Computed values

| Formula | Symmetry | Case | Theory | Result |
|---|---|---|---|---|
| LaLuAl2O6 (lanthanum lutetium aluminum oxide) | Imm2 | - | MACE-MPA-0 (machine-learned potential) | lowest optical-branch frequency at the BZ center (negative for an imaginary mode) -53.31 1/cm |
| KCdI3 | Pm-3m | at 6 GPa | DFT (PBEsol) | lowest optical-branch frequency at the BZ center (negative for an imaginary mode) -28.47 1/cm |
| Na2HgI4 | I-4 | -1% biaxial strain in the (001) plane | DFT (PBEsol) | CBM effective mass 0.41 m0 |
| La2CoCuSb4 (lanthanum cobalt copper antimonide) | P-4m2 | +0.75% biaxial strain in the (001) plane | DFT (PBEsol) | D(E) averaged from about 0.2 eV below to about 0.2 eV above E_F 0.695 states/eV per atom; spin polarization near the Fermi level -29.63 %; strain-induced change in total energy 1.156 meV per atom; average in-plane stress (σ_xx + σ_yy)/2 (tensile > 0) 1.028 GPa |